Computed values

| Formula | Space group | Case | Functional | Result |
|---|---|---|---|---|
| Pt10GaAlP2 | Pmmm | +1.5% uniaxial strain along [100] | SevenNet-0 (machine-learned potential) | elastic strain energy 0.826 meV atom⁻¹; uniaxial stress (tension positive) 1.112 GPa |
| Mg2AsH | P4/mmm | - | PET-OMAD-S (machine-learned potential) | C44 20.73 GPa; νH 0.247; polycrystalline P-wave velocity 5.670 km/s; transverse sound velocity vt of the polycrystalline aggregate 3.288 km/s; θD from elastic constants 430.8 K |